Relaxed structures from a DFT study of CO2 adsorbed on Rh(100)

They can include metastable forms and reference structures, such as a clean host or a free molecule. Learned potentials proposed many of the starting structures, and made any amorphous part.

A slab (CO2Rh80), relaxed in rev-vdW-DF2 with the first 48 atoms held:
83
Lattice="10.7803 0 0 0 10.7803 0 0 0 25" pbc="T T F"
Rh 0 0 6
Rh 2.695 0 6
Rh 5.39 0 6
Rh 8.085 0 6
Rh 0 2.695 6
Rh 2.695 2.695 6
Rh 5.39 2.695 6
Rh 8.085 2.695 6
Rh 0 5.39 6
Rh 2.695 5.39 6
Rh 5.39 5.39 6
Rh 8.085 5.39 6
Rh 0 8.085 6
Rh 2.695 8.085 6
Rh 5.39 8.085 6
Rh 8.085 8.085 6
Rh 1.347 1.347 7.906
Rh 4.043 1.347 7.906
Rh 6.738 1.347 7.906
Rh 9.433 1.347 7.906
Rh 1.347 4.043 7.906
Rh 4.043 4.043 7.906
Rh 6.738 4.043 7.906
Rh 9.433 4.043 7.906
Rh 1.347 6.738 7.906
Rh 4.043 6.738 7.906
Rh 6.738 6.738 7.906
Rh 9.433 6.738 7.906
Rh 1.347 9.433 7.906
Rh 4.043 9.433 7.906
Rh 6.738 9.433 7.906
Rh 9.433 9.433 7.906
Rh 0 0 9.811
Rh 2.695 0 9.811
Rh 5.39 0 9.811
Rh 8.085 0 9.811
Rh 0 2.695 9.811
Rh 2.695 2.695 9.811
Rh 5.39 2.695 9.811
Rh 8.085 2.695 9.811
Rh 0 5.39 9.811
Rh 2.695 5.39 9.811
Rh 5.39 5.39 9.811
Rh 8.085 5.39 9.811
Rh 0 8.085 9.811
Rh 2.695 8.085 9.811
Rh 5.39 8.085 9.811
Rh 8.085 8.085 9.811
Rh 6.74 1.346 11.723
Rh 9.426 1.346 11.728
Rh 1.352 1.356 11.73
Rh 4.045 1.354 11.743
Rh 6.737 4.04 11.727
Rh 9.432 4.041 11.728
Rh 4.037 4.05 11.741
Rh 1.362 6.717 11.747
Rh 6.726 6.727 11.741
Rh 9.432 6.738 11.726
Rh 4.045 6.75 11.729
Rh 1.342 9.43 11.72
Rh 4.045 9.443 11.725
Rh 6.74 9.433 11.723
Rh 9.431 9.432 11.722
Rh 1.358 4.028 11.753
Rh 8.101 5.393 13.549
Rh 2.694 8.105 13.546
Rh 5.397 8.113 13.55
Rh 2.687 10.754 13.543
Rh 5.399 0.01 13.552
Rh 8.08 0.001 13.552
Rh 5.381 2.732 13.638
Rh 8.069 2.691 13.555
Rh 10.74 2.687 13.552
Rh 2.657 5.436 13.611
Rh 5.455 5.439 13.607
Rh 10.767 5.392 13.553
Rh 8.088 8.091 13.554
Rh 10.778 8.087 13.552
Rh 10.771 10.774 13.55
Rh 2.582 2.622 13.662
C 4.106 3.507 15.009
O 4.134 4.838 15.15
O 3.367 2.773 15.722

A slab (CO2Rh80), relaxed in rev-vdW-DF2 with the first 48 atoms held:
83
Lattice="10.7803 0 0 0 10.7803 0 0 0 25" pbc="T T F"
Rh 0 0 6
Rh 2.695 0 6
Rh 5.39 0 6
Rh 8.085 0 6
Rh 0 2.695 6
Rh 2.695 2.695 6
Rh 5.39 2.695 6
Rh 8.085 2.695 6
Rh 0 5.39 6
Rh 2.695 5.39 6
Rh 5.39 5.39 6
Rh 8.085 5.39 6
Rh 0 8.085 6
Rh 2.695 8.085 6
Rh 5.39 8.085 6
Rh 8.085 8.085 6
Rh 1.347 1.347 7.906
Rh 4.043 1.347 7.906
Rh 6.738 1.347 7.906
Rh 9.433 1.347 7.906
Rh 1.347 4.043 7.906
Rh 4.043 4.043 7.906
Rh 6.738 4.043 7.906
Rh 9.433 4.043 7.906
Rh 1.347 6.738 7.906
Rh 4.043 6.738 7.906
Rh 6.738 6.738 7.906
Rh 9.433 6.738 7.906
Rh 1.347 9.433 7.906
Rh 4.043 9.433 7.906
Rh 6.738 9.433 7.906
Rh 9.433 9.433 7.906
Rh 0 0 9.811
Rh 2.695 0 9.811
Rh 5.39 0 9.811
Rh 8.085 0 9.811
Rh 0 2.695 9.811
Rh 2.695 2.695 9.811
Rh 5.39 2.695 9.811
Rh 8.085 2.695 9.811
Rh 0 5.39 9.811
Rh 2.695 5.39 9.811
Rh 5.39 5.39 9.811
Rh 8.085 5.39 9.811
Rh 0 8.085 9.811
Rh 2.695 8.085 9.811
Rh 5.39 8.085 9.811
Rh 8.085 8.085 9.811
Rh 1.346 1.343 11.726
Rh 6.739 1.343 11.726
Rh 9.432 1.346 11.725
Rh 4.043 1.358 11.728
Rh 1.337 4.034 11.717
Rh 6.747 4.034 11.719
Rh 9.432 4.043 11.733
Rh 4.042 4.051 11.737
Rh 1.35 6.729 11.732
Rh 4.042 6.746 11.729
Rh 6.735 6.73 11.732
Rh 9.432 6.736 11.733
Rh 1.363 9.416 11.749
Rh 4.043 9.446 11.728
Rh 6.723 9.417 11.748
Rh 9.433 9.432 11.73
Rh 2.688 2.695 13.549
Rh 2.692 0.022 13.55
Rh 5.393 0.023 13.55
Rh 8.086 0.003 13.554
Rh 10.779 0.002 13.554
Rh 0.002 2.695 13.552
Rh 5.397 2.697 13.55
Rh 8.082 2.695 13.552
Rh 2.694 5.396 13.602
Rh 5.38 5.403 13.607
Rh 8.084 5.382 13.553
Rh 10.779 5.382 13.552
Rh 2.653 8.11 13.613
Rh 5.434 8.112 13.613
Rh 8.094 8.084 13.551
Rh 10.771 8.084 13.552
C 4.06 6.165 15.123
O 4.048 7.543 15.108
O 4.02 5.507 16.149

A slab (CO2Rh80), relaxed in rev-vdW-DF2 with the first 48 atoms held:
83
Lattice="10.7803 0 0 0 10.7803 0 0 0 25" pbc="T T F"
Rh 0 0 6
Rh 2.695 0 6
Rh 5.39 0 6
Rh 8.085 0 6
Rh 0 2.695 6
Rh 2.695 2.695 6
Rh 5.39 2.695 6
Rh 8.085 2.695 6
Rh 0 5.39 6
Rh 2.695 5.39 6
Rh 5.39 5.39 6
Rh 8.085 5.39 6
Rh 0 8.085 6
Rh 2.695 8.085 6
Rh 5.39 8.085 6
Rh 8.085 8.085 6
Rh 1.347 1.347 7.906
Rh 4.043 1.347 7.906
Rh 6.738 1.347 7.906
Rh 9.433 1.347 7.906
Rh 1.347 4.043 7.906
Rh 4.043 4.043 7.906
Rh 6.738 4.043 7.906
Rh 9.433 4.043 7.906
Rh 1.347 6.738 7.906
Rh 4.043 6.738 7.906
Rh 6.738 6.738 7.906
Rh 9.433 6.738 7.906
Rh 1.347 9.433 7.906
Rh 4.043 9.433 7.906
Rh 6.738 9.433 7.906
Rh 9.433 9.433 7.906
Rh 0 0 9.811
Rh 2.695 0 9.811
Rh 5.39 0 9.811
Rh 8.085 0 9.811
Rh 0 2.695 9.811
Rh 2.695 2.695 9.811
Rh 5.39 2.695 9.811
Rh 8.085 2.695 9.811
Rh 0 5.39 9.811
Rh 2.695 5.39 9.811
Rh 5.39 5.39 9.811
Rh 8.085 5.39 9.811
Rh 0 8.085 9.811
Rh 2.695 8.085 9.811
Rh 5.39 8.085 9.811
Rh 8.085 8.085 9.811
Rh 1.348 1.347 11.734
Rh 4.043 1.348 11.735
Rh 6.736 1.348 11.734
Rh 9.434 1.346 11.732
Rh 1.347 4.043 11.734
Rh 4.043 4.041 11.734
Rh 6.738 4.043 11.735
Rh 9.432 4.044 11.734
Rh 1.346 6.738 11.734
Rh 4.041 6.739 11.731
Rh 6.739 6.738 11.734
Rh 9.432 6.737 11.736
Rh 1.347 9.433 11.734
Rh 4.042 9.434 11.734
Rh 6.738 9.433 11.734
Rh 9.433 9.432 11.734
Rh 5.387 5.393 13.55
Rh 0 0 13.557
Rh 2.695 0 13.557
Rh 8.085 0.001 13.556
Rh 2.693 2.695 13.558
Rh 5.391 2.696 13.564
Rh 8.088 2.692 13.551
Rh 10.779 2.695 13.556
Rh 0.002 5.39 13.558
Rh 2.696 5.39 13.556
Rh 8.084 5.389 13.564
Rh 0 8.085 13.557
Rh 2.695 8.085 13.557
Rh 5.39 8.084 13.556
Rh 8.085 8.087 13.558
Rh 5.39 10.778 13.558
O 5.867 3.237 16.759
C 6.691 4.069 16.758
O 7.515 4.9 16.762

A slab (CO2Rh80), relaxed in rev-vdW-DF2 with the first 48 atoms held:
83
Lattice="10.7803 0 0 0 10.7803 0 0 0 25" pbc="T T F"
Rh 0 0 6
Rh 2.695 0 6
Rh 5.39 0 6
Rh 8.085 0 6
Rh 0 2.695 6
Rh 2.695 2.695 6
Rh 5.39 2.695 6
Rh 8.085 2.695 6
Rh 0 5.39 6
Rh 2.695 5.39 6
Rh 5.39 5.39 6
Rh 8.085 5.39 6
Rh 0 8.085 6
Rh 2.695 8.085 6
Rh 5.39 8.085 6
Rh 8.085 8.085 6
Rh 1.347 1.347 7.906
Rh 4.043 1.347 7.906
Rh 6.738 1.347 7.906
Rh 9.433 1.347 7.906
Rh 1.347 4.043 7.906
Rh 4.043 4.043 7.906
Rh 6.738 4.043 7.906
Rh 9.433 4.043 7.906
Rh 1.347 6.738 7.906
Rh 4.043 6.738 7.906
Rh 6.738 6.738 7.906
Rh 9.433 6.738 7.906
Rh 1.347 9.433 7.906
Rh 4.043 9.433 7.906
Rh 6.738 9.433 7.906
Rh 9.433 9.433 7.906
Rh 0 0 9.811
Rh 2.695 0 9.811
Rh 5.39 0 9.811
Rh 8.085 0 9.811
Rh 0 2.695 9.811
Rh 2.695 2.695 9.811
Rh 5.39 2.695 9.811
Rh 8.085 2.695 9.811
Rh 0 5.39 9.811
Rh 2.695 5.39 9.811
Rh 5.39 5.39 9.811
Rh 8.085 5.39 9.811
Rh 0 8.085 9.811
Rh 2.695 8.085 9.811
Rh 5.39 8.085 9.811
Rh 8.085 8.085 9.811
Rh 4.044 1.344 11.739
Rh 9.435 1.349 11.727
Rh 6.748 1.358 11.712
Rh 1.343 4.034 11.724
Rh 4.044 4.039 11.729
Rh 6.738 4.047 11.726
Rh 9.431 4.043 11.725
Rh 1.345 6.738 11.719
Rh 4.052 6.741 11.744
Rh 9.423 6.734 11.724
Rh 1.353 9.445 11.747
Rh 4.033 9.423 11.74
Rh 6.734 9.435 11.737
Rh 9.43 9.435 11.729
Rh 1.36 1.332 11.751
Rh 6.72 6.752 11.752
Rh 0 5.392 13.55
Rh 2.689 5.377 13.547
Rh 2.657 8.046 13.543
Rh 10.765 8.081 13.548
Rh 8.076 0.011 13.551
Rh 10.749 0.002 13.56
Rh 2.691 2.713 13.551
Rh 5.4 2.688 13.55
Rh 8.081 2.692 13.552
Rh 10.772 2.699 13.554
Rh 5.391 5.361 13.559
Rh 8.088 5.383 13.554
Rh 5.415 8.024 13.647
Rh 8.1 8.083 13.552
Rh 5.379 10.769 13.605
Rh 2.627 0.025 13.651
C 4.473 9.922 15.187
O 4.978 8.828 15.593
O 3.434 10.502 15.63

A slab (CO2Rh80), relaxed in rev-vdW-DF2 with the first 48 atoms held:
83
Lattice="10.7803 0 0 0 10.7803 0 0 0 25" pbc="T T F"
Rh 0 0 6
Rh 2.695 0 6
Rh 5.39 0 6
Rh 8.085 0 6
Rh 0 2.695 6
Rh 2.695 2.695 6
Rh 5.39 2.695 6
Rh 8.085 2.695 6
Rh 0 5.39 6
Rh 2.695 5.39 6
Rh 5.39 5.39 6
Rh 8.085 5.39 6
Rh 0 8.085 6
Rh 2.695 8.085 6
Rh 5.39 8.085 6
Rh 8.085 8.085 6
Rh 1.347 1.347 7.906
Rh 4.043 1.347 7.906
Rh 6.738 1.347 7.906
Rh 9.433 1.347 7.906
Rh 1.347 4.043 7.906
Rh 4.043 4.043 7.906
Rh 6.738 4.043 7.906
Rh 9.433 4.043 7.906
Rh 1.347 6.738 7.906
Rh 4.043 6.738 7.906
Rh 6.738 6.738 7.906
Rh 9.433 6.738 7.906
Rh 1.347 9.433 7.906
Rh 4.043 9.433 7.906
Rh 6.738 9.433 7.906
Rh 9.433 9.433 7.906
Rh 0 0 9.811
Rh 2.695 0 9.811
Rh 5.39 0 9.811
Rh 8.085 0 9.811
Rh 0 2.695 9.811
Rh 2.695 2.695 9.811
Rh 5.39 2.695 9.811
Rh 8.085 2.695 9.811
Rh 0 5.39 9.811
Rh 2.695 5.39 9.811
Rh 5.39 5.39 9.811
Rh 8.085 5.39 9.811
Rh 0 8.085 9.811
Rh 2.695 8.085 9.811
Rh 5.39 8.085 9.811
Rh 8.085 8.085 9.811
Rh 1.342 1.345 11.72
Rh 6.74 1.347 11.723
Rh 9.431 1.346 11.722
Rh 4.045 1.357 11.726
Rh 4.045 4.048 11.743
Rh 6.739 4.042 11.723
Rh 9.426 4.041 11.727
Rh 1.352 4.05 11.73
Rh 4.037 6.746 11.741
Rh 6.737 6.735 11.727
Rh 9.433 6.736 11.728
Rh 1.363 9.412 11.747
Rh 4.045 9.445 11.729
Rh 6.726 9.422 11.741
Rh 9.432 9.433 11.726
Rh 1.358 6.723 11.753
Rh 2.694 0.019 13.546
Rh 5.398 0.028 13.549
Rh 2.687 2.668 13.543
Rh 8.101 8.088 13.549
Rh 8.089 0.006 13.553
Rh 10.778 0.002 13.552
Rh 5.4 2.704 13.552
Rh 8.08 2.696 13.552
Rh 10.771 2.688 13.55
Rh 5.382 5.425 13.637
Rh 8.069 5.385 13.555
Rh 10.74 5.381 13.552
Rh 2.658 8.13 13.611
Rh 5.455 8.133 13.608
Rh 10.766 8.087 13.553
Rh 2.583 5.317 13.663
C 4.107 6.199 15.008
O 4.135 7.529 15.152
O 3.368 5.463 15.719
